{"compound": "SiH3Cl adsorbed on the Cp-precovered, Ni/Si-terminated NiSi(111) surface (1.9 Cp/nm²)", "system": "1.54 nm² of surface per periodic cell", "method": "r2SCAN+rVV10//rev-vdW-DF2", "remark": "the same calculation in rev-vdW-DF2 missed its lab check on clean surfaces; an adsorbed state may be short-lived; the clean surface's cell may differ in width; it binds differently on the clean surface", "coverage-induced change in adsorption energy from the clean surface (positive if weaker) [eV]": -0.27}
{"compound": "SiHI2 on Si-precovered (11.8 nm⁻²), Si-terminated TaSi2(10-12)", "system": "1.53 nm² of surface per periodic cell", "method": "rev-vdW-DF2", "remark": "this method missed its lab check on clean surfaces; an adsorbed state may be short-lived", "coverage-induced change in adsorption energy from the clean surface (positive if weaker) [eV]": 0.01}
{"compound": "Zn(C2H5)2 adsorbed on Ir(111) precovered with 4.8 C2H5 per nm²", "system": "1.03 nm² cell", "method": "r2SCAN+rVV10//rev-vdW-DF2", "remark": "the same calculation in rev-vdW-DF2 missed its lab check on clean surfaces; it may split as it lands; an adsorbed state may be short-lived", "coverage-induced change in adsorption energy from the clean surface (positive if weaker) [eV]": 1.57}
{"compound": "SiH3SiH2 adsorbed on Rh(211) precovered with 3.7 Si per nm²", "system": "1.07 nm² cell", "method": "RPBE//rev-vdW-DF2", "remark": "the same calculation in rev-vdW-DF2 missed its lab check on clean surfaces; a bond is so stretched that an adsorbate may be little more than its pieces; a pose with a barely broken bond is lower; an adsorbed state may be short-lived; the clean surface was searched harder than the layer", "coverage-induced change in adsorption energy from the clean surface (positive if weaker) [eV]": 0.28}
{"compound": "atomic H adsorbed on Al/Sc-terminated Al3Sc(111) precovered with 10.3 H per nm²", "system": "2.03 nm² cell", "method": "RPBE//rev-vdW-DF2", "remark": "the same calculation in rev-vdW-DF2 missed its lab check on clean surfaces; the clean surface's cell may differ in width", "coverage-induced change in adsorption energy from the clean surface (positive if weaker) [eV]": 0.39}
{"compound": "SiH3SiH2 adsorbed on Mo(321) precovered with 5.4 Si per nm²", "system": "1.11 nm² cell", "method": "rev-vdW-DF2", "remark": "this method missed its lab check on clean surfaces; a bond is so stretched that an adsorbate may be little more than its pieces; an adsorbate has partly split; an adsorbed state may be short-lived; the clean surface was searched harder than the layer", "coverage-induced change in adsorption energy from the clean surface (positive if weaker) [eV]": 0.44}
{"compound": "SiH2I2 adsorbed on Si-terminated IrSi(011) (axes b < a < c) precovered with 8.9 Cl per nm²", "system": "1.57 nm² of surface per periodic cell", "method": "optB88-vdW//rev-vdW-DF2", "remark": "the same calculation in rev-vdW-DF2 missed its lab check on clean surfaces; it may split as it lands; an adsorbed state may be short-lived; it binds differently on the clean surface", "coverage-induced change in adsorption energy from the clean surface (positive if weaker) [eV]": 0.21}
{"compound": "AlI3 adsorbed on Al-terminated θ-CuAl2(001) precovered with 2.2 dmap per nm²", "system": "1.83 nm² cell, dmap: 1-dimethylamino-2-propoxide", "method": "RPBE//rev-vdW-DF2", "remark": "the same calculation in rev-vdW-DF2 missed its lab check on clean surfaces; the surface itself rearranges; an adsorbed state may be short-lived; the clean surface's cell may differ in width", "coverage-induced change in adsorption energy from the clean surface (positive if weaker) [eV]": 1.07}
{"compound": "Al(CH3)2(ads) on Al3Ta(110) (Al-term., 8.6 CH3O/nm² preadsorbed)", "system": "1.4 nm² of surface per periodic cell", "method": "rev-vdW-DF2", "remark": "this method missed its lab check on clean surfaces; the surface itself rearranges; the layer rearranges into a higher form than its reference, and a lower one may exist; an adsorbed state may be short-lived; the layer has a lower arrangement that the search missed; it binds differently on the clean surface", "coverage-induced change in adsorption energy from the clean surface (positive if weaker) [eV]": 0.25}
{"compound": "SiH3CH3 adsorbed on Si-terminated CoSi2(111) precovered with 5.4 Co per nm²", "system": "1.12 nm² of surface per periodic cell", "method": "rev-vdW-DF2", "remark": "this method missed its lab check on clean surfaces; an adsorbed state may be short-lived; it may split as it lands; it binds differently on the clean surface", "coverage-induced change in adsorption energy from the clean surface (positive if weaker) [eV]": -1.54}
{"compound": "N2O adsorbed on Ru(0001) precovered with 4.9 C2H5 per nm²", "system": "1.02 nm² cell", "method": "rev-vdW-DF2", "remark": "this method missed its lab check on clean surfaces; an adsorbed state may be short-lived; the layer has a lower arrangement that the search missed; the search may have missed a lower arrangement of the layer", "coverage-induced change in adsorption energy from the clean surface (positive if weaker) [eV]": 0.00}
{"compound": "MoOCl2 adsorbed on Si-terminated Mo3Si(110) precovered with 17.7 Si per nm²", "system": "1.35 nm² cell", "method": "r2SCAN+rVV10//rev-vdW-DF2", "remark": "the same calculation in rev-vdW-DF2 missed its lab check on clean surfaces; an adsorbed state may be short-lived; the search may have missed a lower arrangement of the layer", "coverage-induced change in adsorption energy from the clean surface (positive if weaker) [eV]": 0.21}
{"compound": "H* on P-precovered, Co/Si-terminated CoSi(100) (5.1 P/nm²)", "system": "1.56 nm² of surface per periodic cell", "method": "optB88-vdW//rev-vdW-DF2", "remark": "the same calculation in rev-vdW-DF2 missed its lab check on clean surfaces; the clean surface's cell may differ in width", "coverage-induced change in adsorption energy from the clean surface (positive if weaker) [eV]": 0.04}
{"compound": "Mo((CH3)3CN)2(N(CH3)2)2 adsorbed on Si-terminated tetragonal MoSi2(112) precovered with 3.6 I per nm²", "system": "1.65 nm² cell", "method": "optB88-vdW//rev-vdW-DF2", "remark": "the same calculation in rev-vdW-DF2 missed its lab check on clean surfaces; it binds differently on the clean surface", "coverage-induced change in adsorption energy from the clean surface (positive if weaker) [eV]": 0.40}
{"compound": "SiH2Cl2 adsorbed on Si-terminated NbSi2(10-12) precovered with 16.3 F per nm²", "system": "1.53 nm² cell", "method": "r2SCAN+rVV10//rev-vdW-DF2", "remark": "the same calculation in rev-vdW-DF2 missed its lab check on clean surfaces; the surface itself rearranges; the layer rearranges into a lower form than its reference; it may split as it lands; an adsorbed state may be short-lived; may include a further rebuilding of the surface; it binds differently on the clean surface", "coverage-induced change in adsorption energy from the clean surface (positive if weaker) [eV]": 0.53}
{"compound": "Ru(chd)(CO)3 adsorbed on Al-terminated RuAl(100) precovered with 22.3 Ru per nm²", "system": "1.61 nm² cell, chd: 1,3-cyclohexadiene", "method": "r2SCAN+rVV10//rev-vdW-DF2", "remark": "the same calculation in rev-vdW-DF2 missed its lab check on clean surfaces; the surface itself rearranges; may include the slab's own magnetism; the layer rearranges into a higher form than its reference, and a lower one may exist; an adsorbate's ring lies on the surface, and has nearly left its metal; it may split as it lands; the search may have missed a lower arrangement of the layer; it binds differently on the clean surface", "coverage-induced change in adsorption energy from the clean surface (positive if weaker) [eV]": -4.26}
{"compound": "adsorbed TiBr4 on the silicon-terminated (111) surface of C54-phase TiSi2 already bearing 17.6 hydrogen adatoms per square nanometer", "system": "1.36 nm² of surface per periodic cell", "method": "r2SCAN+rVV10//rev-vdW-DF2", "remark": "the same calculation in rev-vdW-DF2 missed its lab check on clean surfaces; the surface itself rearranges; an adsorbed state may be short-lived; the layer has a lower arrangement that the search missed; the search may have missed a lower arrangement of the layer; may include a further rebuilding of the surface; it binds differently on the clean surface", "coverage-induced change in adsorption energy from the clean surface (positive if weaker) [eV]": 0.45}